Task: estimate the DFT-LDA result for Bi2Br4ICl (space group Cm).
Answer: bulk modulus 14 GPa